{"formula": "Al2O3 (aluminum oxide)", "case": "primary Al recoil, corundum structure, bonded to 6 O, 190-atom cell at 0 K, kicked along [1 -0.1 -0.9 0.02], 42° from pointing at a bonded neighbour, on a line that passes 0.5 Å from the Al atom 2.8 Å ahead", "xc": "r2SCAN molecular dynamics", "remark": "this method missed its lab check in oxides; from the kinematics of one head-on collision with a free atom", "minimum Xe ion energy to give the threshold recoil (for any lasting damage) [eV]": 150, "minimum electron energy to give the threshold recoil (for any lasting damage) [keV]": 641}
{"formula": "Si", "sg": "Fd-3m", "case": "primary Si recoil, bonded to 4 Si, 144-atom cell at 0 K, kicked along [-1 0.19 0], 47° from pointing at a bonded neighbour, on a line that passes 1.5 Å from the Si atom 4.3 Å ahead", "xc": "r2SCAN molecular dynamics", "remark": "not checked against measurements; may be too low, as the damage wasn't relaxed; from the kinematics of one head-on collision with a free atom", "minimum Xe ion energy to give the threshold recoil (for any lasting damage) [eV]": 37.2, "minimum electron energy to give the threshold recoil (for any lasting damage) [keV]": 226}
{"formula": "SiO2", "case": "primary O recoil, α-quartz structure, bonded to 2 Si, 180-atom cell at 0 K, kicked along [0.1 0.09 -0.19 1], 54° from pointing at a bonded neighbour, on a line that passes 1.3 Å from the Si atom 1.0 Å ahead", "xc": "r2SCAN molecular dynamics", "remark": "this method missed its lab check in oxides; from the kinematics of one head-on collision with a free atom", "minimum Xe ion energy to give the threshold recoil (for any lasting damage) [eV]": 38.7, "minimum electron energy to give the threshold recoil (for any lasting damage) [keV]": 99.7}
{"formula": "SiC", "sg": "P6_3mc", "case": "primary Si recoil, 4H polytype, on one of the polytype's inequivalent sites, bonded to 4 C, 192-atom cell at 0 K, kicked about 3° off [10-10], 17° from pointing at a bonded neighbour, on a line that passes 0.5 Å from the C atom 1.8 Å ahead", "xc": "r2SCAN molecular dynamics", "remark": "not checked against measurements; from the kinematics of one head-on collision with a free atom", "minimum Xe ion energy to give the threshold recoil (for any lasting damage) [eV]": 40.8, "minimum electron energy to give the threshold recoil (for any lasting damage) [keV]": 245}
{"formula": "MgO (magnesium oxide)", "sg": "Fm-3m", "case": "primary O recoil, bonded to 6 Mg, 184-atom cell at 0 K, kicked along [0.59 -0.85 -1], 46° from pointing at a bonded neighbour, on a line that passes 0.8 Å from the Mg atom 3.5 Å ahead", "xc": "r2SCAN molecular dynamics", "remark": "this method missed its lab check in oxides; from the kinematics of one head-on collision with a free atom", "minimum Xe ion energy to give the threshold recoil (for any lasting damage) [eV]": 88.3, "minimum electron energy to give the threshold recoil (for any lasting damage) [keV]": 207}